DFT results

[v2-sregTM] RhIrP₄ (space group Pc) (remark: doubtful): m_h* (harmonic average over directions) = 0.337 m0
[HSE06+D3] Pt₂HfS₆ (space group R3̄) (remark: doubtful): m_h* (harmonic average over directions) = 1.279 m0
[DFT (PBEsol)] SnBe₂GeP₄ (space group I4̄): m_h* (harmonic average over directions) = 0.238 m0, VRH shear modulus G = 56.68 GPa, aggregate Young's modulus Y (VRH) = 138.7 GPa, elastic stiffness c11 = 138.6 GPa, elastic stiffness c12 = 56.71 GPa, elastic stiffness c13 = 55.48 GPa
[DFT (PBEsol)] Al₄Mg₄CaSrN₈ (space group P1): m_h* (harmonic average over directions) = 1.170 m0, optical transition energy (median) = 6.548 eV, mixing enthalpy with respect to Cm CaMg₂Al₂N₄ and Cm SrMg₂Al₂N₄ = 3.098 meV atom⁻¹
[r2SCAN+rVV10] Pb₃MgS₃Se (space group Cm): m_h* (harmonic average over directions) = 0.234 m0
[N12] Cu₂SiSe₂S (space group Cmc2₁): m_h* (harmonic average over directions) = 0.737 m0
[WC] Ga₃Al₂P₂As₃ (space group Cm): m_h* (harmonic average over directions) = 0.319 m0
[DFT-LDA] PdP₂S₆ (space group C2): m_h* (harmonic average over directions) = 0.934 m0
[LDA+U] CuAsO₂ (space group P1̄), 2D sheet, 3 layers: m_h* (harmonic average over directions) = 1.172 m0
[r2SCAN meta-GGA] Re2SSeTe2 (space group P-1), sheet, 2 layers: m_h* (harmonic average over directions) = 1.973 m0
[r2SCAN+rVV10] CoFCl (space group P2₁/m) (remark: doubtful): m_h* (harmonic average over directions) = 7.380 m0
[SOGGA11] Sn₂Cu₂InYS₆ (space group C2): m_h* (harmonic average over directions) = 1.010 m0, optical transition energy (median) = 3.649 eV
[DFT-LDA] Hf₂PbSrO₆ (space group Cm): m_h* (harmonic average over directions) = 1.619 m0
[r2SCAN meta-GGA] CdNa₂SiSe₄ (space group I4̄2m): m_h* (harmonic average over directions) = 0.917 m0
[DFT (PBEsol)] NiMg₆O₈ (space group Fm3̄m) (remark: doubtful): m_h* (harmonic average over directions) = 3.802 m0
[BEEF-vdW] GaAl₂In₂Sc₂N₇ (space group Cm): m_h* (harmonic average over directions) = 1.001 m0
[mBEEF] TeAsCl (space group P6₃mc): m_h* (harmonic average over directions) = 0.736 m0
[mTASK] TlK₂Br₃ (space group Immm) (remark: doubtful): m_h* (harmonic average over directions) = 1.132 m0
[r2SCAN meta-GGA] VCsN₂ (space group Fd3̄m) (remark: doubtful): m_h* (harmonic average over directions) = 0.288 m0
[rSCAN] HfK₂HF₅ (space group Amm2) (remark: doubtful): m_h* (harmonic average over directions) = 7.709 m0
[DFT (PBEsol)] Mg2Cd4S4TeSe (space group Cm): m_h* (harmonic average over directions) = 0.268 m0, mixing enthalpy with respect to P3m1 MgCd₂S₂Te and P3m1 MgCd₂S₂Se = 1.766 meV atom⁻¹
[rVV10] HfS₂ (space group R3̄m): m_h* (harmonic average over directions) = 0.773 m0
[HSE06 hybrid DFT] SnZnCuNaS₄ (space group I4̄): m_h* (harmonic average over directions) = 0.684 m0, mixing enthalpy with respect to I4̄2m Na₂ZnSnS₄ and I4̄2m Cu₂ZnSnS₄ = 25.95 meV atom⁻¹
[OFR2] Ag₃Rb₃As₂ (space group R3̄m) (remark: doubtful): m_h* (harmonic average over directions) = 0.754 m0